Calculated properties

GGA-PBEsol run on Sc2GaN3 (space group C2/m) finished: avg. NN distance at the Ga site (6 neighbors) = 2.190 angstrom
GGA-PBEsol run on Sc5GaN6 (space group C2/m, no. 12) finished: avg. NN distance at the Ga site (6 neighbors) = 2.200 angstrom